DFT results

clean (110) surface of tungsten, reaction Ru(EtCp)2 → C14H17Ru* + H* (by C-H scission; Ru(EtCp)2 = bis(ethylcyclopentadienyl)ruthenium) at a full inhibitor layer of butylphosphonic acid (bound by BuPO3H2 → PC4H10O3* + ½ H2; 5.4 per nm²), less one molecule per cell,, 1.48 nm² surface unit cell by r2SCAN+rVV10 (remark: an unconfirmed saddle; the reference layer relaxed to a lower form) -> TS bond length of the reacting C–H pair 1.66 angstrom, TS bond length of the reacting H–W pair 1.79 angstrom, TS bond length of the reacting C–W pair 2.43 angstrom